Simulation summary

| Compound | Space group | System | Method | Remark | Result | expt. |
|---|---|---|---|---|---|---|
| MoPAs | Cmc21 | +2.4% uniaxial strain along [100] | DFT (PBE) | - | electronic density of states near the Fermi level (within about 0.2 eV) 0.204 states/eV per atom; E_strained − E_unstrained 6.139 meV atom⁻¹; uniaxial normal stress (compression negative) 5.114 GPa | - |
| Ge1 In2 O6 Zn1 | P6̄m2, no. 187 | - | r2SCAN+rVV10 | doubtful: it includes the strain energy of another functional's geometry | heat of formation -1.72 eV per atom | - |
| 2H-WSe2 | P63/mmc | - | PBE+D3(BJ) | - | electron effective mass 0.45 m0 | - |
| β-gallium selenide | - | +1.12% shear strain between [1-100] and [0001] | DFT-LDA | - | hole effective mass m_h* harmonically averaged over directions 0.195 m0; E_strained − E_unstrained 0.086 meV atom⁻¹; shear stress 0.107 GPa | unstrained GaSe (hexagonal, P63/mmc): hole mass = 0.8 m_e (in the basal plane) |